First-principles data

[r2SCAN] Zr₂Ir₃Si₅ in Ibam: shear elastic modulus = 80.3 GPa, E-modulus = 213 GPa, Poisson's ratio = 0.32, D_calc = 9.52 g cm⁻³, bulk modulus (K) = 198 GPa, elastic anisotropy (universal index) = 0.40
[r2SCAN] BaCaPd₄Sn₂ in P6̄m2: shear elastic modulus = 26.1 GPa, E-modulus = 67.3 GPa, Poisson's ratio = 0.29, D_calc = 7.40 g cm⁻³, bulk modulus (K) = 47.6 GPa, elastic anisotropy (universal index) = 1.3